Calculated properties

Task: estimate the DFT (r2SCAN) result for Y3GaC [Pm-3m, #221].
Answer: ΔH_f -0.65 eV per atom

Q: What does MACE-MPA-0+D3(BJ) (machine-learned potential) give for CsRbO2 [Pmmn, #59] (1 + 1 superlattice)?
A: The ΔH_f is -1.23 eV per atom.

Q: What does WC give for AgAuCuIn [Pmm2, #25] (2 + 2 superlattice) (remark: doubtful: it includes the strain energy of another functional's geometry)?
A: The ΔH_f is -0.02 eV per atom.

Q: What does rev-vdW-DF2 give for SnPtS4 [C2/m, #12]?
A: The ΔH_f is -0.51 eV per atom.

Task: estimate the SevenNet-l3i5 (machine-learned potential) result for SnSe2 [I-42d, #122].
Answer: ΔH_f -0.33 eV per atom
In experiments on SnSe2 (P-3m1), the formation enthalpy is -124.7 kJ/mol (298 K).

Q: What does DFT (LDA) give for Na2SiO3 [Cmc21, #36]?
A: The ΔH_f is -2.65 eV per atom.
In experiments on Na2SiO3 (Cmc21), the formation enthalpy is -1528 kJ/mol (298.16 K, crystalline).

Q: What does DFT-PBE give for B4N2AsP [R3m] (2 + 2 superlattice)?
A: The ΔH_f is -0.04 eV per atom.

Task: estimate the PET-OMAD-S (machine-learned potential) result for a sheet of InSe (remark: doubtful: it includes the strain energy of another functional's geometry).
Answer: ΔH_f -0.47 eV per atom

Task: estimate the optB88-vdW result for In4N2SbAs [Pmm2, #25] (2 + 2 superlattice).
Answer: ΔH_f 0.15 eV per atom

Q: What does PBE+D3(BJ) give for a 2D form of Sb2Se2Te?
A: The ΔH_f is -0.15 eV per atom.

Q: What does DFT-PBE give for Li2NaSi [I4/mmm, #139]?
A: The ΔH_f is -0.07 eV per atom.

Q: What does TPSS give for SnGeTeSe [Cm, #8] (2 + 2 superlattice) (remark: doubtful: it includes the strain energy of another functional's geometry)?
A: The ΔH_f is -0.28 eV per atom.

Task: estimate the MACE-MPA-0 (machine-learned potential) result for MgGeP2 [I-42d, #122].
Answer: ΔH_f -0.32 eV per atom

Q: What does DFT (LDA) give for Sn4SSe3 [Pm, #6] (remark: doubtful: it includes the strain energy of another functional's geometry)?
A: The ΔH_f is -0.44 eV per atom.

Task: estimate the PET-OMAD-S (machine-learned potential) result for NbWMo6 [Pmmm, #47] (2 + 2 superlattice).
Answer: ΔH_f -0.04 eV per atom

Q: What does DFT-PBEsol give for hexagonal Na3Bi [P63/mmc, #194]?
A: The ΔH_f is -0.38 eV per atom.
In experiments on Na3Bi (P63/mmc), the formation enthalpy is -191 kJ/mol.

Q: What does DFT-PBE give for Sc2TaNbRu2Fe2 [Pma2] (2 + 2 superlattice) (remark: doubtful: it includes the strain energy of another functional's geometry)?
A: The ΔH_f is -0.36 eV per atom.

Task: estimate the SevenNet-l3i5 (machine-learned potential) result for Hf3Zr3O2 [P321, #150] (1 + 1 superlattice).
Answer: ΔH_f -1.38 eV per atom

Task: estimate the DFT-PBEsol result for Cr4CN3 [Cmmm, #65] (remark: not the ground state).
Answer: ΔH_f -0.36 eV per atom

Task: estimate the MACE-MPA-0 (machine-learned potential) result for GaB2N3 [P3m1, #156].
Answer: ΔH_f -0.64 eV per atom

Q: What does DFT-PBE give for C15 CaIr2 [Fd-3m] (remark: doubtful: it includes the strain energy of another functional's geometry)?
A: The ΔH_f is -0.39 eV per atom.

Task: estimate the DFT-PBEsol result for MgZnCd2O4 [P-4m2, #115] (2 + 2 superlattice).
Answer: ΔH_f -1.53 eV per atom

Q: What does MACE-MPA-0 (machine-learned potential) give for Ta2Nb2Si3Ge [Pm] (remark: doubtful: it relaxed to a cell whose proportions differ from the given one's by over 8%)?
A: The ΔH_f is -0.34 eV per atom.

Q: What does PET-OMat-S (machine-learned potential) give for ZrHfTiPdSi4 [Pm] (2 + 2 superlattice)?
A: The ΔH_f is -0.63 eV per atom.